Calculations on ZrTaNi2 in Amm2 with r²SCAN yield an enthalpy of formation of -0.29 eV atom⁻¹.
Calculations on La8CoAu2 in C2/m with r²SCAN yield an enthalpy of formation of -0.32 eV atom⁻¹.
With r²SCAN, we obtain for La8Rh2IrPt in P2/m an enthalpy of formation of -0.67 eV atom⁻¹.
With r²SCAN, we obtain for Co3Rh2 in I4/mmm an enthalpy of formation of 0.02 eV atom⁻¹.
Calculations on YbNiC2 in Amm2 with r²SCAN yield an enthalpy of formation of -0.36 eV atom⁻¹.
Calculations on K3PuCl6 in R-3 with r2SCAN+U yield an enthalpy of formation of -2.34 eV atom⁻¹.
Calculations on K2NaHTe in P4/mmm with r2SCAN+rVV10 yield an enthalpy of formation of -0.82 eV atom⁻¹.
Calculations on Tl2PuO2F4 in C2/m with r2SCAN+U yield an enthalpy of formation of -2.53 eV atom⁻¹.
Calculations on TiFe2Co in F-43m with r²SCAN yield an enthalpy of formation of -0.21 eV atom⁻¹.
With r²SCAN, we obtain for YPd5Sn2 in Immm an enthalpy of formation of -0.66 eV atom⁻¹.
Calculations on NbCoB4 in P6/mmm with r²SCAN yield an enthalpy of formation of -0.38 eV atom⁻¹.
Calculations on Nb2Cr4Al3C3 in C2/c with r²SCAN yield an enthalpy of formation of -0.32 eV atom⁻¹.
Calculations on Sc4CoGa12 in Im-3m with r²SCAN yield an enthalpy of formation of -0.51 eV atom⁻¹.
With r²SCAN, we obtain for AgBiSeF2 in Cmcm an enthalpy of formation of -1.40 eV atom⁻¹.
With r²SCAN, we obtain for Nb6InSb in Pm-3 an enthalpy of formation of -0.20 eV atom⁻¹.
Calculations on Ti4IrSb2 in I4/mcm with r²SCAN yield an enthalpy of formation of -0.64 eV atom⁻¹.